DFT results

EtOH adsorbed on amorphous SiO2 with 4.1 OH per nm², coverage 0.69 per nm², intact
functional: r²SCAN+rVV10
remark: one small patch, and a learned potential made the glass; the surface is metastable, as it has a lower form
shortest H···O hydrogen-bond distance (surface O-H donor): 1.59 Å
maximum change in C–O bond length upon adsorption: 0.015 Å
maximum change in O–H bond length upon adsorption: 0.012 Å